DFT results

OFR2 run on Ca2MgRhO6 [R-3] (remark: not the ground state) finished: magnetic moment = 0.3 μB/atom
r2SCAN run on PtSrF₆ [Fm-3m], +4.5% biaxial strain in the (001) plane, other dimensions held finished: total energy per atom referenced to zero strain = 27.46 meV per atom, ⟨σ∥⟩ (tension positive) = 4.473 GPa
r2SCAN run on scrutinyite (PbO₂), at 4 GPa finished: d_max from O to its first coordination shell = 2.231 angstrom, relative volume variation = -3.206 %
HSE06 run on Ru₅Ta₂ [R-3m] finished: mean density of states in a window of roughly ±0.2 eV centred on EF = 0.927 states/eV per atom